First-principles data

compound; system; theory; remark; initial-state O 1s binding-energy shift (relative to its element's mean in the defect-free film) [eV]; initial-state O 1s binding-energy shift (relative to the same atom without the defect) [eV]
amorphous InGaZnO4 of low density (4.75 g/cm³); "O atom (bonded to 1 In, 1 Ga and 1 Zn; 3.22 Å from the defect) at an O vacancy holding two H (charge 0; as two H on metals; the missing O was bonded to 2 In and 1 Ga; nearest metals Ga at 1.7 Å, In at 2.0 Å, In at 2.4 Å, Ga at 3.3 Å and Zn at 3.8 Å)"; DFT (r2SCAN); "not checked against measurements; a learned potential made the glass; with the core hole its sign may differ"; 0.43; 0.19
amorphous phase of In-Ga-Zn-O with 1:1:2 cation stoichiometry; "O atom (bonded to 1 In, 2 Ga and 1 Zn; to 1 In and 2 Ga without the defect; 4.00 Å from the defect) at an O vacancy holding one H (charge -1; as H on metal; the missing O was bonded to 2 Ga and 1 Zn; nearest metals Ga at 1.6 Å, Zn at 2.0 Å, In at 3.0 Å, Zn at 3.2 Å and Zn at 3.4 Å)"; DFT (r2SCAN); "not checked against measurements; a learned potential made the glass; it may ionize in a larger cell; metals trap two of the electrons, and in HSE06 such forms are almost never as stable as charge +1; includes a lasting rearrangement of the glass; without the cell's charged background, about 0.2 eV higher per unit of positive charge; with the core hole its sign may differ"; -0.19; 0.17